Computed values

Q: What does r2SCAN+rVV10 give for the band of the O-H stretch of hydrogen-bonded OH bonded to two Al (2 modes per cell) at the reacting site before the step O-H* + (O)2MoF4* → (O)3MoF3* + HF (earlier: MoF6 binds at O-H and loses F as HF, then the grafted group loses F as HF to another O-H) on hydroxylated α-Al2O3(0001) slab bearing 15.3 bridging OH per square nanometer of surface (cell covering 1.4 square nanometres) (remark: such values missed their lab check in r2SCAN+rVV10)?
A: The harmonic vibrational frequency of the band's lowest mode is 3646 1/cm, the position of the band's highest-lying mode in the harmonic approximation is 3661 1/cm, the harmonic vibrational wavenumber for light polarised along the surface normal is 3661 1/cm and the harmonic frequency ω as probed by a surface-parallel IR field is 3652 1/cm.

Q: What does r2SCAN+rVV10 give for the band of the rock of NH2 bonded to Si (mixed with the motion of the slab's own bonds; 7 modes per cell) at the reacting site before the step N-H* + HfI4 → N-HfI3* + HI on β-Si3N4(0001) with 6.0 NH2 and 6.0 NH per nm² (1.5 nm² cell) (remark: such values missed their lab check in r2SCAN+rVV10)?
A: The harmonic vibrational frequency of the band's lowest mode is 869 1/cm, the position of the band's highest-lying mode in the harmonic approximation is 908 1/cm, the harmonic vibrational wavenumber for light polarised along the surface normal is 900 1/cm and the harmonic frequency ω as probed by a surface-parallel IR field is 877 1/cm.

Q: What does r2SCAN+rVV10 give for the band of the bend of CH bonded to two C and Zr (mixed with the C-C stretch of CH bonded to two C and Zr; the highest in wavenumber of 6 such; 2 modes per cell) at the reacting site after the step O-SiMe3* + ZrCp(NMe2)3 → O-Zr(C5H5)(NMe2)2* + SiMe3(NMe2) (earlier: SiMe3(NMe2) binds at O-H and loses NMe2 as HNMe2) on hydroxylated α-cristobalite SiO2(101) (single silanols, 4.9 OH/nm²) (cell covering 1.6 square nanometres) (remark: such values missed their lab check in r2SCAN+rVV10; the product may have lower forms)?
A: The harmonic vibrational frequency of the band's lowest mode is 1463 1/cm and the position of the band's highest-lying mode in the harmonic approximation is 1469 1/cm.

Q: What does r2SCAN+rVV10 give for the band of the antisymmetric deformation of GeH3 bonded to Si (4 modes per cell) at the reacting site after the step Ge2H6(g) → GeH3* + GeH3* (at two neighbouring top atoms (bare Si and bare Si)) on otherwise H-terminated Si(111) (cell covering 1.2 square nanometres) (remark: the product may have lower forms)?
A: The harmonic vibrational frequency of the band's lowest mode is 872 1/cm and the position of the band's highest-lying mode in the harmonic approximation is 883 1/cm.

Q: What does r2SCAN+rVV10 give for the band of the symmetric W-O stretch of O bonded to C and two W (mixed with the Mo-C stretch of C bonded to Mo and O; 2 modes per cell) at the reacting site after the step Mo(CO)6 → Mo(CO)5* + CO* on bare tungsten (110) substrate (cell covering 1.1 square nanometres) (remark: such values missed their lab check in r2SCAN+rVV10; the product may have lower forms)?
A: The harmonic vibrational frequency of the band's lowest mode is 416 1/cm and the position of the band's highest-lying mode in the harmonic approximation is 430 1/cm.

Q: What does r2SCAN+rVV10 give for the band of the rock of CH3 bonded to N (mixed with the antisymmetric N-C stretch of CH3 bonded to N; the 2nd highest in wavenumber of 3 such; 6 modes per cell) at the reacting site after the step Ti(NMe2)4 → Ti(NMe2)3* + NMe2* on bare ruthenium (0001) substrate (cell covering 1.0 square nanometres) (remark: such values missed their lab check in r2SCAN+rVV10; the product may have lower forms)?
A: The harmonic vibrational frequency of the band's lowest mode is 1121 1/cm and the position of the band's highest-lying mode in the harmonic approximation is 1142 1/cm.

Q: What does r2SCAN+rVV10 give for the band of the wag of CH2 bonded to C and O (mixed with the umbrella of CH3 bonded to C; 3 modes per cell) at the reacting site after the step O-H* + Si(OEt)4 → O-Si(OEt)3* + EtOH on a-InGaZnO4 (6.9 OH/nm²) (cell covering 1.2 square nanometres) (remark: such values missed their lab check in r2SCAN+rVV10; one small patch, and a learned potential made the glass; the product may have lower forms)?
A: The harmonic vibrational frequency of the band's lowest mode is 1381 1/cm and the position of the band's highest-lying mode in the harmonic approximation is 1408 1/cm.

Q: What does r2SCAN+rVV10 give for the band of the antisymmetric deformation of CH3 bonded to Si (mixed with the antisymmetric deformation of CH3 bonded to N; umbrella of CH3 bonded to N; 5 modes per cell) at the reacting site after the step SiMe3* → SiMe2* + Me* (earlier: SiMe3(NMe2) dissociates at its bond to NMe2) on bare Ir(111) (1.0 nm² cell) (remark: such values missed their lab check in r2SCAN+rVV10; the product may have lower forms)?
A: The harmonic vibrational frequency of the band's lowest mode is 1402 1/cm and the position of the band's highest-lying mode in the harmonic approximation is 1428 1/cm.

Task: estimate the r2SCAN+rVV10 result for the band of the antisymmetric C-H stretch of CH3 bonded to N (4 modes per cell) at the reacting site after the step SiMe3(NMe2) → SiMe3* + NMe2* on bare silver (111) substrate (cell covering 1.2 square nanometres) (remark: such values missed their lab check in r2SCAN+rVV10; the product may have lower forms).
Answer: harmonic vibrational frequency of the band's lowest mode 2951 1/cm and position of the band's highest-lying mode in the harmonic approximation 2973 1/cm